First-principles data

monoclinic ZrO2 (P21/c), Si on Zr's site next to Y on Zr's site, charge 0, spin 1/2, about C1 symmetry, nucleus: Zr with 7 O at 2.05 to 2.22 Å, 2.19 Å from the atom with the most spin by DD-PBE0 on HSE06 geometries (remark: a lower, rearranged state exists; the sign means little, as η is near 1) -> ⁹¹Zr quadrupole coupling constant CQ -29.7 MHz